When Mg3Hg3Zn2Se8 (Cmm2) (in the Cd3Hg3Zn2Se8 lattice) is calculated with PET-OMat-S (machine-learned potential), the polycrystalline shear modulus in the Voigt-Reuss-Hill approximation is 18.05 GPa, the VRH Young's modulus is 46.80 GPa, the isotropic Poisson ratio (VRH) is 0.296, the longitudinal acoustic velocity (polycrystalline average) is 3.455 km s⁻¹, the S-wave velocity of the polycrystalline material is 1.859 km s⁻¹ and the θD from the mean sound velocity is 202.2 K.
We ran PBE on α-titanium monoxide (C2/m) and found that its mean density of states in a window of roughly ±0.2 eV centred on EF is 0.386 states/eV per atom.
We ran PBEsol on a 2D sheet of TaSnS4 (in-plane uniaxial ε = +1.5%, ⊥ shortest lattice translation, other dimensions kept constant) and found that its mean NN distance is 2.484 angstrom, its thickness d from the bottommost to the topmost atom is 2.851 angstrom, its min. S–1NN distance is 2.455 angstrom and its longest S–neighbour distance in the first coordination sphere is 2.653 angstrom.
We ran PBE on MoMn3O8 (P2/m) ((001) biaxial strain, ε = +1%) (remark: doubtful) and found that its mean density of states in a window of roughly ±0.4 eV centred on EF is 0.368 states/eV per atom and its spin polarization ratio near the Fermi energy is -1.64 %.
We ran r2SCAN on WRu (Imma) and found that its cell volume per atom is 14.8 Å³/atom.
We ran PET-OMat-S (machine-learned potential) on In5AlP6 (P3m1) and found that its bulk modulus B0 is 61 GPa.
When Ti (P6/mmm) is calculated with spline MEAM (force field), the wavenumber of the lowest-lying optical phonon at the Brillouin zone centre (negative if imaginary) is 132.7 1/cm.
When Ti3GeO8 (Immm) is calculated with PBE, the ρ is 4.551 g/cc, the mean NN distance is 1.938 angstrom, the a is 5.923 angstrom, the b-axis length is 6.508 angstrom, the c-axis lattice parameter is 6.517 angstrom and the Ti-site bond length averaged over the 6 nearest neighbours is 1.973 angstrom.
We ran r2SCAN on VWSi4 (C2/m) (+3% [010] uniaxial strain, lateral dimensions fixed) and found that its mean density of states in a window of roughly ±0.2 eV centred on EF is 0.311 states/eV per atom and its σ (uniaxial, tension positive) is 9.554 GPa.
We ran PBE on Mg2Zn3O5 (Imm2) and found that its cell volume per atom is 12.3 Å³/atom.
We ran PBE+U on Ni3In2VO8 (R-3m) and found that its cell volume per atom is 11.7 Å³/atom.
We ran rev-vdW-DF2 on B2NSb (P-6m2) (remark: doubtful) and found that its c-axis lattice parameter is 6.428 angstrom.